Calculated properties

The (100) surface of monoclinic Ag$_{5}$Cu$_{2}$ (space group C2/m, monoclinic) (slab thickness = 14.2 Å) was studied in PET-OMAD-S (machine-learned potential), where its surface energy equals 1.34 J/m².
The (10$\bar{1}$0) surface of rhombohedral MgLa$_{3}$Zn$_{4}$ (space group R$\bar{3}$m, rhombohedral) (slab thickness = 5.8 Å) was studied in r2SCAN, where its work function φ equals 3.11 eV.
Within r2SCAN, the (001) surface of tetragonal BaIn$_{4}$Ge$_{2}$ (space group P4$_{2}$/mnm, tetragonal) (slab thickness = 4.5 Å) is found to have a calculated VBM–CBM gap of 0.00 eV.
A neutral vacancy on the palladium sublattice ($\mathrm{v_{Pd}}$) (site 1 of 4) in tetragonal Ti$_{2}$VPd$_{9}$ (space group P4/mmm, tetragonal) (48-atom supercell) was studied in r2SCAN, where its mean radial displacement of the defect's first coordination shell (positive outward) equals -0.038 Å and its maximum atomic displacement in the host lattice equals 0.052 Å.
Within r2SCAN, Pt8Ag (space group I4/mmm) is found to have a lattice constant a of 10.17 Å and a c of 2.722 Å.
Within r2SCAN, AcAuAsH (space group P3m1) is found to have a lattice constant a of 4.458 Å and a c of 4.677 Å.
Within r2SCAN-L, a 2D sheet of monoclinic ZrSn$_{4}$S$_{2}$Se$_{8}$ (space group Cm, monoclinic) (1 layer thick) is found to have a calculated VBM–CBM gap of 0.52 eV.
Within HSE06, monoclinic Pt$_{4}$Ag$_{2}$Se$_{5}$S (space group Cm, monoclinic) is found to have a calculated VBM–CBM gap of 0.74 eV.